monoclinic Au<sub>5</sub>Ge (space group C2/m)
functional: PBEsol
formation energy: 0.04 eV per atom

tetragonal MoAgPt (space group I4mm)
functional: RPA@r²SCAN
formation energy: 0.05 eV per atom

zinc aluminate spinel (space group Fd-3m)
functional: PBEsol
formation energy: -2.70 eV per atom
expt.: formation enthalpy -2071 kJ/mol (298 K)

orthorhombic Mg<sub>2</sub>Cd<sub>2</sub>STe<sub>3</sub> (space group Pmm2)
functional: PBEsol
formation energy: -0.68 eV per atom

Ni2PtPd (space group P4/mmm)
functional: RPA@PBEsol
remark: doubtful: it includes the strain energy of another functional's geometry
formation energy: -0.09 eV per atom

orthorhombic SrLaPd<sub>6</sub>Au<sub>4</sub> (space group Immm)
functional: AM05
formation energy: -0.52 eV per atom

trigonal Ba<sub>2</sub>SrTi<sub>3</sub>O<sub>9</sub> (space group P3m1)
functional: OFR2
formation energy: -3.29 eV per atom

GaB4N4Sb (space group Imm2)
functional: r²SCAN+SOC
formation energy: -0.21 eV per atom

tetragonal Ba<sub>2</sub>IrZnN (space group P4/mmm)
functional: MS0
formation energy: -0.35 eV per atom

monoclinic WGeSi (space group C2/c)
functional: optB88-vdW
formation energy: 0.14 eV per atom

Rb4TeSe (space group P4/mmm)
functional: vdW-DF-cx
formation energy: -1.20 eV per atom

orthorhombic VMoSi<sub>2</sub> (space group Pmm2)
functional: HSE06
remark: doubtful: it includes the strain energy of another functional's geometry
formation energy: -0.29 eV per atom